Simulation summary

Q: What does transition-state theory on r2SCAN+rVV10 give for the reaction O-Fe(C5H5)* + HCOOH → O-Fe(O2CH)* + CpH (co-reactant's ligand exchange; following O-H* + FeCp2 → O-Fe(C5H5)* + CpH; the grafted Fe is bonded to one O and one OH of the surface) on α-cristobalite SiO2(101) terminated by 4.9 non-geminal single silanol groups per nm² (surface cell area 1.63 nm²) (remark: this method missed its lab check on barriers; the products lie above the transition state)?
A: The log k (base 10, s⁻¹) referenced to the adsorbed state, T = 100 °C is 9.0, the log k (base 10, s⁻¹) referenced to the adsorbed state, T = 200 °C is 9.8, the log k (base 10, s⁻¹) referenced to the adsorbed state, T = 300 °C is 10.3 and the log k (base 10, s⁻¹) referenced to the adsorbed state, T = 400 °C is 10.7.

Q: What does transition-state theory on rev-vdW-DF2//r2SCAN+rVV10 give for the reaction Si-H* + SiH3(NSi2H6) → Si-NSi2H6* + SiH4 (ligand's swap with surface hydrogen) on Si(100)-(2×1), with one H on each dimer atom (1.18 nm² cell) (remark: not checked against measurements)?
A: The decadic logarithm of the unimolecular rate constant (s⁻¹) for reaction of the adsorbed complex at 300 °C is -2.6 and the decadic logarithm of the unimolecular rate constant (s⁻¹) for reaction of the adsorbed complex at 400 °C is -0.6.